We ran TASK on a W dopant on a Ta site (W(Ta)) in TaNbMoP3 (space group #156) (site fraction 1/4) and found that its N(E) within ~0.4 eV of EF is 0.344 states/eV per atom.

We ran r2SCAN on a neutral Y-on-Pt antisite in YRhPt2 (space group P4/mmm) (32-atom cell) and found that its N(E) within ~0.4 eV of EF is 0.701 states/eV per atom.